{"formula": "amorphous InGaZnO₄ with a low mass density of 5.53 g cm⁻³", "case": "Ga atom (bonded to 4 O; 3.32 Å from the defect) at an O vacancy (charge +2; the missing O was bonded to 1 In, 2 Ga and 1 Zn; nearest metals In at 2.4 Å, Ga at 2.5 Å, Zn at 2.5 Å, Ga at 2.7 Å and Ga at 3.3 Å)", "xc": "LAK on r2SCAN geometries", "remark": "such values missed their lab check; a learned potential made the glass", "NQCC C_Q for Ga-71 [MHz]": -14.9}